DFT results

Within rev-vdW-DF2, La12Cu5Si3BSe12S16 (space group P1) is found to have a ρ of 5.22 g/cm3 and a formation energy ΔEcp relative to the most competing phases of 25 meV atom⁻¹.
Ir2CaO5 (space group Pbam, no. 55) was studied in DFT (r2SCAN) (remark: the magnetic order is undecided), where its maximum on-site magnetic moment equals 0.26 Bohr magnetons, its magnetic polarization J equals 0.00 T, its magnitude of the spin polarization at the Fermi level equals 0.00 % and its ferromagnetic stabilization energy relative to the lowest competing magnetic order equals 0.0 meV per magnetic atom.
Within r2SCAN+rVV10, ZrSe4 (space group P21/m) is found to have a mean atomic volume of 25 Å³/atom.
In experiments on LiGaTe2 (chalcopyrite, I-42d), the band gap is 2.31 eV. Within r2SCANh, lithium gallium ditelluride (space group Pna2_1, no. 33) is found to have a calculated band-gap energy of 2.5 eV.